Computed values

wurtzite silicon carbide, B4-type starting model / SCAN (remark: doubtful: it includes the strain energy of another functional's geometry) / total-energy difference E − E_R3m -723.4 meV per atom
4H-ZnS (P63mc), started as P63mc / r²SCAN / total-energy difference E − E_R3m 0.26 meV per atom
1T-tungsten disulfide / GGA-PBE (remark: doubtful: it includes the strain energy of another functional's geometry) / total-energy difference E − E_R3m 293.9 meV per atom
tetragonal PbTiO3 (P4mm) / MACE-MPA-0 (machine-learned potential) / total-energy difference E − E_R3m -24.45 meV per atom
ordered Cd<sub>0.5</sub>Zn<sub>0.5</sub>S (P-4m2, #115) / MACE-MPA-0+D3(BJ) (machine-learned potential) / total-energy difference E − E_R3m -16.07 meV per atom
SiGe (P63/mmc) / SCAN (remark: doubtful: it includes the strain energy of another functional's geometry) / total-energy difference E − E_R3m 426.3 meV per atom
B1 indium monoselenide / PET-OMat-S (machine-learned potential) (remark: doubtful: it includes the strain energy of another functional's geometry) / total-energy difference E − E_R3m 85.51 meV per atom
potassium niobate (C2/m, #12) / DFT-LDA (remark: doubtful: it includes the strain energy of another functional's geometry) / total-energy difference E − E_R3m 121.8 meV per atom